Computed values

At the r²SCAN+rVV10 level, polar orthorhombic Hf0.5Zr0.5O2 (space group 29) with cation-site Na at 6.25% and compensating O vacancies on 4.69% of the O sublattice (at zero stress, single quasirandom Hf15Zr15Na2O61 supercell without domain walls, tensor axes: 1 long axis, 3 along P (P = 0 in fluorite)) shows a clamped-ion term e33^(0) of 0.47 C m⁻², an internal-strain part of the piezoelectric stress constant e33 of -1.03 C m⁻² and a clamped-ion component C33 of the elastic tensor of 431 GPa.
At the TASK level, a Si vacancy near the Si3N4/Si(001) interface (9.3 Å into the Si from interface 1, at a site bonded to 4 Si) (remark: one site in one model; a nearby site is lower; a lower state of another sort isn't counted; the defect moves or rebonds away from this site; the same calculation in HSE06 missed its lab check) shows a U_eff (q = 0) of 0.46 eV.
According to harmonic transition-state theory on rev-vdW-DF2, the elementary step HI_ad → H_ad + I_ad on the Ru(0001) surface in the presence of 6.9 coadsorbed CH3 per nm² (slab cell with a surface area of 1.02 nm²) (remark: this method missed its lab check on clean surfaces' barriers; the saddle has no imaginary mode on a rigid slab; any barrier to entering the layer is left out; the saddle is mainly another motion than the bond's breaking) has a log10 of the reactive sticking coefficient at 300 °C, neglecting site blocking by the layer of -3.5.
According to optB86b-vdW on r²SCAN geometries, zinc diffusing by the vacancy mechanism in ZrB2 [P6/mmm, no. 191] (on the Zr sublattice, in a pair with one Zr vacancy) (remark: the same calculation in r2SCAN missed its lab check; may not be converged with the cell's size) has an extrinsic diffusion activation energy (fixed vacancy concentration) of 4.58 eV.